First-principles data

crystal & space group & functional & bulk modulus [GPa] \\
\hline
CsEuBr2Cl & #62 & r²SCAN+rVV10 & 22 \\